Calculated properties

Calculations on Ag4Sc (space group I4/m) with r2SCAN+SOC yield a density of states within about 0.2 eV of the Fermi level of 0.338 states/eV per atom.

With N12, we obtain for GeSi2VZr2 (space group Cmmm) a theoretical band gap of 0.00 eV.

Calculations on LaNaSSe (space group R3m) with DFT (r2SCAN) yield a lowest optical phonon at the zone centre (negative if imaginary) of 106.1 cm⁻¹, a mean lattice thermal conductivity at 300 K of 2.577 W/(m K), a lattice thermal conductivity across the c axis at 300 K of 3.312 W/(m K), a lattice thermal conductivity along the c axis at 300 K of 1.107 W/(m K) and a mean lattice thermal conductivity at 300 K with a single isotope of each element of 2.592 W/(m K).

With DFT-PBEsol, we obtain for MgCd2O3 (space group Cc) a theoretical smallest direct gap of 0.562 eV.

Calculations on ReV2 (space group P-3m1) with hybrid DFT (HSE06) yield a density of states within about 0.2 eV of the Fermi level of 0.513 states/eV per atom and a mean Fermi velocity of 5.489 10⁵ m/s.

With DFT-PBEsol, we obtain for EuHO (space group R-3m) (-3% equibiaxial strain in (0001)) a net magnetic moment of 2.00 μB per atom.

Calculations on AsIn4Sb3 (space group P-4m2) with DFT (r2SCAN) (remark: without LO-TO splitting) yield a highest zone-center phonon frequency of 197 cm⁻¹.

Calculations on AgBaCuS4V (space group C2) with hybrid DFT (HSE06) yield a net magnetic moment of 0.12 μB per atom.